First-principles data

compound; space group; theory; remark; energy of mixing ΔE_mix (reference states: VMoO5 and VWO5, both in space group P4/n) [meV/atom]
ordered VMo0.5W0.5O5; P-4; HISS; "not the ground state; doubtful: it includes the strain energy of another functional's geometry"; 0.232